{"formula": "HfSnGeSiO8", "sg": "#5", "xc": "SevenNet-l3i5 (machine-learned potential)", "mixing energy relative to Sn2GeSiO8 and Hf2GeSiO8 in the I-4 structure [meV per atom]": -3.126}